Simulation summary

| Compound | Symmetry | Case | Method | Remark | Surface energy per unit area [J/m2] | expt. |
|---|---|---|---|---|---|---|
| La1 Mn1 O6 Sb1 | P312 | (11-20) facet, 5.1 Å thick film | HSE06 | - | 1.1 | - |
| Cr1 W1 | P4/nmm | (001) facet, 12.0 Å thick film | BLYP | doubtful: it includes the strain energy of another functional's geometry | 3.1 | - |
| Co1 Ge1 Mn1 | P-62m | (10-10) facet, 15.8 Å thick film | PBEsol | - | 2.2 | - |
| Cu1 H6 Ir1 K2 | P-3m1 | (11-20) facet, 5.6 Å thick film | LDA | - | 0.4 | - |
| Hf1 O8 Si2 Ti1 | Immm | (010) facet, 9.4 Å thick film | r2SCAN | - | 1.1 | - |
| La6 Rh1 Sn2 | P-62m | (10-10) facet, 14.7 Å thick film | HSE06 | doubtful: it includes the strain energy of another functional's geometry | 0.8 | - |
| Fe1 Ga2 Y8 | C2/m | (110) facet, 9.5 Å thick film | LDA | doubtful: it includes the strain energy of another functional's geometry | 1.1 | - |
| Ag2 La1 Y1 | Fm-3m | (110) facet, 13.0 Å thick film | HSE06 | doubtful: it includes the strain energy of another functional's geometry | 0.9 | - |
| Cu3 Mg1 Zn2 | P6_3/mmc | (10-10) facet, 10.8 Å thick film | r²SCAN+D4 | - | 1.8 | - |
| Al2 Ge1 Mg1 N4 | I-42m | (100) facet, 6.8 Å thick film | PET-OMat-S (machine-learned potential) | - | 3.3 | - |
| Cu2 Sn1 Te3 | Imm2 | (100) facet, 6.5 Å thick film | LDA | doubtful: it includes the strain energy of another functional's geometry | 0.5 | - |
| Au2 In3 | P6_3/mmc | (0001) facet, 13.2 Å thick film | PET-OMAD-S (machine-learned potential) | - | 0.6 | - |
| IrCo3Ni2 | P3m1 | (11-20) surface, 5.1 Å film | LDA | doubtful: it includes the strain energy of another functional's geometry | 3.3 | - |
| Ir1 Ti3 | Immm | (010) facet, 6.6 Å thick film | r²SCAN+SOC | doubtful: it includes the strain energy of another functional's geometry | 2.3 | - |
| Ir1 Rh2 Sc3 Sn3 | P-62m | (10-10) facet, 6.4 Å thick film | LDA | doubtful: it includes the strain energy of another functional's geometry | 1.8 | - |
| Nb3AsP2 | Fdd2 | (100) surface, 4.8 Å film | r2SCAN | doubtful: it includes the strain energy of another functional's geometry | 1.9 | - |
| Zr4VN4 | I4/m | (110) surface, 9.8 Å film | PBEsol | - | 2.8 | - |
| Co4 Ni5 | I4/mmm | (100) facet, 3.7 Å thick film | MACE-MPA-0 (machine-learned potential) | - | 2.5 | - |
| KBr3 | P-1 | (110) surface, 10.9 Å film | optB86b-vdW | doubtful: it includes the strain energy of another functional's geometry | 0.2 | - |
| Al1 Co2 Si1 | P4/mmm | (110) facet, 15.2 Å thick film | HSE06 | doubtful: it includes the strain energy of another functional's geometry | 2.1 | - |
| Ni1 O5 Ti2 | Cmcm | (001) facet, 9.8 Å thick film | rigid-ion Morse (force field) | - | 1.4 | - |
| Ca1 Rh1 Sb2 | P4/nmm | (101) facet, 7.9 Å thick film | r2SCAN | - | 0.6 | - |
| Cu | R-3m | (0001) facet, 12.4 Å thick film | EAM (force field) | - | 1.2 | Cu (Fm-3m): mean surface energy = 1.725 J/m² (crystal-vapour) |
| Bi2 La1 Sb2 | Cmcm | (001) facet, 9.5 Å thick film | PBEsol | - | 0.5 | - |
| Cd2 O1 S1 | Cm | (010) facet, 5.8 Å thick film | PBEsol | - | 0.6 | - |
| Hg1 Pb2 S5 Sn2 | Cm | (010) facet, 8.3 Å thick film | HISS+SOC | doubtful: it includes the strain energy of another functional's geometry | 0.1 | - |
| MgZn2-type KNa2 | - | (10-10) facet, 12.7 Å thick film | PET-OMAD-S (machine-learned potential) | - | 0.1 | - |
| Bi1 Ca1 Cu1 | P-62m | (10-10) facet, 6.2 Å thick film | PET-MAD-S 1.6 (machine-learned potential) | - | 0.8 | - |
| Al1 Au3 In1 | P2_1/m | (100) facet, 10.8 Å thick film | LDA | doubtful: it includes the strain energy of another functional's geometry | 1.0 | - |
| Co1 K2 Pd2 S4 | Fmmm | (110) facet, 5.3 Å thick film | HSE06 | doubtful: it includes the strain energy of another functional's geometry | 0.6 | - |
| MgCu3Ga2 | P63/mmc | (10-10) surface, 7.2 Å film | PBEsol | - | 1.4 | - |
| Hg3 Te5 Zn2 | Imm2 | (100) facet, 4.5 Å thick film | HSE12 | doubtful: it includes the strain energy of another functional's geometry | 0.1 | - |